DFT results

crystal; space group; functional; remark; result
ZnIr3Ta3Sb2; Imm2; HSE06; -; ΔHf -0.6 eV atom⁻¹
c-Na3PSe4; -; r²SCAN+rVV10; without LO-TO splitting; highest Γ-point phonon frequency 411 1/cm